Calculated properties

At the DFT-PBEsol level, Mn2Sn (P-62m) (no spin) shows an a-axis lattice constant of 7.174 Å, a unit-cell edge length c of 2.776 Å, a density of 9.201 g cm⁻³ and an average nearest-neighbor distance of 2.534 Å.